- amorphous InZnO_x (In/Zn = 1/3), O atom (bonded to 3 In and 1 Zn; 3.24 Å from the defect) at an O vacancy (charge +2; the missing O was bonded to 1 In and 3 Zn; nearest metals Zn at 2.2 Å, Zn at 2.4 Å, Zn at 2.4 Å, In at 2.6 Å and Zn at 3.1 Å): r2SCAN (remark: not checked against measurements; a learned potential made the glass; without the cell's charged background, about 0.2 eV higher per unit of positive charge; with the core hole its sign may differ) initial-state O 1s core-level shift (CLS) from the mean O binding energy in the defect-free film 0.16 eV, O 1s binding energy shift in the initial-state approximation, relative to the same atom without the defect 0.12 eV
- the reaction Co(CH2CHCH2)(CO)2* → Co(CO)2* + CH2CHCH2* on Co/Si-terminated CoSi2(110): r²SCAN+rVV10//rev-vdW-DF2 (remark: this method puts whole depositions too far uphill) ΔE of reaction with adsorbates at infinite separation -0.36 eV
- Re_3 cluster on the bare buckled-dimer Si(100) surface in its p(2×2) cell, lowest form found, including any reaction with the surface: r²SCAN+rVV10 (remark: this method missed its lab check; an atom lies within the surface; the lowest form lies wholly beneath the top layer; it reacts with the surface, and a lower structure may well be missing) island binding energy per atom with respect to well-separated adatoms (> 0 if bound) -0.92 eV, formation energy per metal atom (reference: bulk metal) 1.02 eV, cohesive energy per atom of the adsorbed cluster, including its bonding to the surface, vs. free atoms (positive = bound) 6.94 eV
- ditantalum nitride in P-31m, He interstitial (He<sub>i</sub>), another low site, He next to 4 Ta and 1 N, 1.72 Å from the nearest ideal Ta site: r2SCAN smallest ħω of the three localized He modes in a rigid host lattice 44 meV, second-lowest of the three local vibrational mode energies of He (host atoms fixed) 79 meV, vibrational quantum hν of He in a rigid host (stiffest of three modes) 83 meV
- substitutionally Au-doped Σ5 (310)[001] symmetric tilt GB in fcc Cu, one Au atom per 0.20 nm² of boundary, pulled along its normal at 0 K with the lateral lattice held, 40-site bicrystal 3.6 Å across at its narrowest with boundaries 12 Å apart, strain counted from the clean bicrystal's length, tension positive: r2SCAN normal component of stress at 18% extension 16.9 GPa, normal component of stress at 18.75% extension 17.0 GPa
- first transition state of the Si-N bond-breaking wet-etch reaction between aqueous H<sub>3</sub>PO<sub>4</sub> and SiF<sub>3</sub>-N(SiH<sub>3</sub>)<sub>2</sub> (SiN_x cluster model), 1 further explicit water, etchant at 1 mol/L, associative path; at this point: Si-O forms: ωB97M-V/SMD//B3LYP-D4 Wiberg index of the scissile Si–N bond to the leaving group 0.81, IAO charge on the central Si atom 2.02 e, leaving N atom charge (IAO) -1.35 e, Si-O WBO (bond being formed) 0.17
- bimolecular oxidative-addition reaction between PtCl₂(CO)(g) and HF(g) producing PtHCl₂F(CO)(g): transition-state theory with Eckart tunneling on r²SCAN-D4//ωB97X-D3(BJ) (remark: the same calculation in ωB97M-V missed its lab check on rates; may be far slower at low pressure) log₁₀ of the rate coefficient in cm³ molecule⁻¹ s⁻¹ at 100 °C in the high-pressure limit -24.7, log₁₀ of the rate coefficient in cm³ molecule⁻¹ s⁻¹ at 200 °C in the high-pressure limit -22.2, log₁₀ of the rate coefficient in cm³ molecule⁻¹ s⁻¹ at 300 °C in the high-pressure limit -20.6, log₁₀ of the rate coefficient in cm³ molecule⁻¹ s⁻¹ at 400 °C in the high-pressure limit -19.4
- Ta(CH3)(NH) adsorbed on N-terminated ε-TaN(10-11): r²SCAN+rVV10//rev-vdW-DF2 (remark: the same calculation in rev-vdW-DF2 missed its lab check) formation energy w.r.t. Ta(s) + CH<sub>4</sub>(g) + NH<sub>3</sub>(g) + H<sub>2</sub>(g) -1.21 eV
- pristine (0001) surface of hexagonal La<sub>2</sub>O<sub>3</sub>, ordered monolayer of the sulfonic acid C6H6O3S (R-SO3H → RSO3* + H*, R = phenyl, H* on a surface anion): r²SCAN+rVV10 on rev-vdW-DF2 geometries (remark: this kind of calculation missed its lab check; at one density or more, includes a rearrangement of the surface) energetically most favorable coverage on a per-molecule basis (out of 2.99, 3.74 and 4.99) 3.74 molecules/nm²
- HZO in Pc, Ta at the Hf position (Ta<sub>Hf</sub>), polar orthorhombic phase, Hf and Zr in alternate (001) planes, charge -2, spin 1/2, about C1 symmetry, nucleus: Ta with 6 O at 2.06 to 2.36 Å, part of the defect and with the most spin: DD-PBE0 on HSE06 geometries (remark: transition-metal guests' couplings missed their lab check; this charge is never the stable one; much of the isotropic part may be the PAW potential's error; the PAW potential made test molecules' isotropic parts too large; the orbital term is left out, and may be large; the isotropic part lacks core polarization) ¹⁸¹Ta isotropic hyperfine constant a -258 MHz
- amorphous InGaO_x (In/Ga = 2/1), In atom (bonded to 6 O; 3.43 Å from the defect) at an O vacancy (charge +2; the missing O was bonded to 3 In; nearest metals In at 2.2 Å, In at 2.3 Å, In at 2.5 Å, In at 3.4 Å and In at 3.4 Å): r2SCAN (remark: such values missed their lab check, which had only other elements; a learned potential made the glass) quadrupole coupling constant C_Q of ¹¹⁵In -232 MHz, quadrupolar asymmetry parameter η<sub>Q</sub> 0.79
- chlorinated α-Al<sub>2</sub>O<sub>3</sub>(0001) with 5.1 terminal Cl and 5.1 bridging OH per nm², reaction O-H* + WF6 → O-WF5* + HF (first ligand exchange), 1.37 nm² cell: HSE06-D3(BJ)//r²SCAN+rVV10 (remark: r2SCAN+rVV10 missed its lab check on barriers; a higher saddle may lie on the way; a lower path may exist; other bonds change too) activation energy barrier relative to an intermediate state 2.99 eV, ΔE‡ relative to separated reactants 2.53 eV, reverse reaction barrier, measured from an intermediate 2.48 eV, maximum rise in energy from any state to a later one on the full reaction and desorption profile 2.99 eV
- reaction TiCp2* + H* → Ti(Cp)* + CpH* on Si/Ti-terminated C54-TiSi2(131) (axes a < b < c): r²SCAN+rVV10//rev-vdW-DF2 (remark: the same calculation in rev-vdW-DF2 missed its lab check; an adsorbate's ring lies on the surface, and has nearly left its metal; only an estimate, as no saddle converged) reaction barrier referenced to the separately adsorbed reactants 2.05 eV
- F-43m InSb containing 9.0×10²⁰ cm⁻³ of Ge_Sb defects (6.25% of Sb sites), periodic array of neutral dopants, at the undoped r2SCAN+rVV10 lattice, no spin-orbit coupling: HSE06 on r²SCAN geometries (remark: not checked against measurements) ΔE<sub>VBM</sub> (doped minus undoped, host cores aligned) 0.115 eV, valence-band-edge spectral weight after doping 99 %, percentage contribution of germanium to the valence band maximum (VBM) 4.5 %, E<sub>C</sub>(doped) − E<sub>C</sub>(undoped) with the host cores aligned 0.026 eV, CBM spectral weight 100 %, percentage contribution of germanium to the conduction band minimum (CBM) 3.3 %
- the reaction AlH(N(CH3)3)* → Al(N(CH3)3)* + H* on Al/Cu-terminated η2-CuAl(001) (axes b < c < a): optB88-vdW//rev-vdW-DF2 (remark: this method puts whole depositions too far uphill) ΔE of reaction with adsorbates at infinite separation 0.12 eV
- Zn replacing Si near the interface of an amorphous SiO<sub>2</sub> layer on amorphous InGaZnO<sub>4</sub>, 2.1 Å into the amorphous SiO2 from interface 2, at a site bonded to 4 O: HSE06 (remark: one site in one model; shallow levels aren't counted; includes a wider rearrangement of the stack) stable charge state q at E<sub>F</sub> = E<sub>V</sub> (amorphous InGaZnO<sub>4</sub>) 0.00 e, q at E<sub>F</sub> = E<sub>CBM</sub> of amorphous InGaZnO<sub>4</sub> -2 e
- magnesium oxide in Fm-3m, Ga-B pair (Ga<sub>Mg</sub>–B<sub>Mg</sub>), charge +1, spin 1/2, about Cs symmetry, nucleus: B with 3 O at 1.53 Å and 3 Mg at 2.53 Å, part of the defect and with the most spin: r²SCAN on HSE06 geometries (remark: this charge is never the stable one) boron-11 quadrupole coupling constant (QCC) -1.49 MHz, Voronoi atomic spin population ρ 0.652 electrons
- perovskite phase of GdScO<sub>3</sub>, (110) film at 0% biaxial strain, space group P-1: r²SCAN+rVV10 (remark: not checked against measurements) strain energy relative to the unstrained cell 24.2 meV per formula unit, in-plane stress (σ<sub>xx</sub> + σ<sub>yy</sub>)/2 (tensile positive) -0.4 GPa
- Hf<sub>0.75</sub>Zr<sub>0.25</sub>O<sub>2</sub> with the monoclinic P21/c structure and 6.25% cationic substitution by Si, stress-free, one quasi-random Hf23Zr7Si2O64 cell: LDA ⟨ε^S⟩, static relative permittivity 17.7, minimum principal static dielectric constant (clamped, constant strain) 15.4, ε<sub>2</sub>^S (static, ε<sub>1</sub>^S ≤ ε<sub>2</sub>^S ≤ ε<sub>3</sub>^S, principal values) 18.0, maximum principal value of the clamped static dielectric tensor (constant strain) 19.9
- clean β-Si<sub>3</sub>N<sub>4</sub>(10-10) slab, surface Si atom (bonded to 3 N, and to Cl of the adsorbate; 0.1 Å above the adsorbate-free surface's top heavy atom) beside intact adsorbed HCl, coverage 0.76 per nm²: r²SCAN on r²SCAN+rVV10 geometries (remark: at best metastable, as a reacted form is lower) Si Bader charge (ground state) 3.00 e, QTAIM charge of Si in the presence of the core hole, including the hole's charge 2.87 e
- pristine Co(0001), C atom (in CO; bonded to O, and to 3 Co of the surface; one of 2 alike) of the adsorbed product of the step W(CO)5* → W(CO)4* + CO* (earlier: W(CO)6 dissociates at its bond to CO), coverage 1.19 per nm²: RPBE ΔSCF on r²SCAN+rVV10 geometries (remark: its lab check passed, but had no case like this; the product may have lower forms) C 1s BE (vs. E<sub>F</sub>, one-point calibration to experiment) 285.22 eV
- C-type scandium oxide, vacancy on the Sc sublattice (V<sub>Sc</sub>), on the Sc site with 6 O neighbours at a mean 2.12 Å, net spin 1 μB at charge -2 and 0 μB at charge -3: HSE06 (remark: one charge is never the lowest (negative U)) (-2/-3) charge transition level above the VBM 1.48 eV, (-2/-3) charge transition level below the CBM 4.23 eV
- a-InGaZnO (In:Ga:Zn = 2:3:1), In atom (neighbours O at 2.08, 2.17, 2.19, 2.27 and 2.47 Å; nearest metal Ga at 2.97 Å; 1.94 Å from the defect) at an O vacancy with one H 2.3 Å away (charge 0; as H on metal; the missing O was bonded to 2 In and 1 Ga; the metals nearest to the vacant site are Ga at 1.6 Å, In at 1.9 Å, In at 3.3 Å, In at 3.4 Å and Ga at 3.6 Å): r2SCAN (remark: not checked against measurements; a learned potential made the glass; this method's Ga and In couplings were 30 to 70% too small in two measured radicals; the isotropic part lacks core polarization; this form is never the stable one in HSE06) isotropic hyperfine parameter a for In-115 1917 MHz, ¹¹⁵In hyperfine coupling tensor principal component (smallest in magnitude) 1844 MHz, A<sub>mid</sub>(¹¹⁵In) (hyperfine principal value of intermediate magnitude) 1849 MHz, strongest principal hyperfine coupling to the indium-115 nucleus 2057 MHz
- methyl-terminated OSG (SiCOH) with Me/Si = 1.0 (Si<sub>22</sub>C<sub>22</sub>O<sub>33</sub>H<sub>66</sub> cell), one Cl2 molecule, at one cell's lowest site, centred 1.9 Å from the nearest atom of the undisturbed glass, closest contact Cl to H 2.66 Å: rev-vdW-DF2 on r²SCAN+rVV10 geometries (remark: not checked against measurements; the glass is a bond-switching model; for the intact gas, which may also react with the glass) incorporation energy E<sub>inc</sub> (free-gas reference, negative means bound) -0.29 eV